Calculated properties

InGeTe3 [P-31m] by LDA (remark: doubtful: it includes the strain energy of another functional's geometry) → E_f -0.17 eV atom⁻¹
intermetallic Mn2V2Cr3Ru [Pmmm] by PBEsol (remark: doubtful) → E_f -0.06 eV atom⁻¹
silver manganese titanium selenide Ag2Mn2TiSe6 [P-31m] by MACE-MPA-0 (machine-learned potential) → E_f -0.50 eV atom⁻¹
HfTi3As2P2 [P3m1] by r2SCAN → E_f -1.27 eV atom⁻¹
intermetallic LaYMg4Cd2 [P4/mmm] by SevenNet-0 (machine-learned potential) → E_f -0.17 eV atom⁻¹
MnCoFe6Pd2Ni2 [Pm] by OFR2 (remark: doubtful: it includes the strain energy of another functional's geometry) → E_f 0.07 eV atom⁻¹
intermetallic Hf2Co4Ga3 [C2/m] by PBEsol → E_f -0.44 eV atom⁻¹
BaMgCu2 [R-3m] by HSE06 (remark: doubtful: it includes the strain energy of another functional's geometry) → E_f -0.07 eV atom⁻¹